Simulation summary

| Compound | Space group | System | Method | Calculated gap between filled and empty levels [eV] |
|---|---|---|---|---|
| Ge3 Si2 Sn1 | P4̄m2 | neutral vacancy on the Ge sublattice (VGe) (site 4 of 4), 24-atom supercell | BLYP | 0.000 |